DFT results

a 6-atom Ag cluster on hydroxylated monoclinic HfO2(-111), with 2.3 terminal OH and 2.3 bridging OH per nm², unreacted with the surface | PBEsol (remark: the same calculation in r2SCAN+rVV10 missed its lab check) | energy of the heaped or upright form less the flat-lying form: -0.39 eV